According to transition-state theory on r2SCAN+rVV10, the reaction O-[C4H12NSi]* + Zr(NMe2)4 → O-Zr(NMe2)3* + [C4H12NSi]NMe2 (Zr(NMe2)4 = tetrakis(dimethylamido)zirconium) at a full inhibitor layer of bis(dimethylamino)dimethylsilane (bound by SiMe2(NMe2)2 + H* → SiC4H12N* + C2H7N; 2.1 per nm²), less one molecule per cell, on a-SiO2 with a surface OH coverage of 4.1 per nm² (1.45 nm² cell, gas at 10 Pa) (remark: not checked against measurements; one patch of a glass that a learned potential made; the reference layer relaxed to a lower form; the slab has a lower form; with estimated vibrations) has a log10 of the net rate per site in s⁻¹ at 150 °C, for this reaction in the absence of competing ones of -12.8, a log10 of the net rate per site in s⁻¹ at 250 °C, for this reaction in the absence of competing ones of -11.4 and a log10 of the net rate per site in s⁻¹ at 350 °C, for this reaction in the absence of competing ones of -10.4.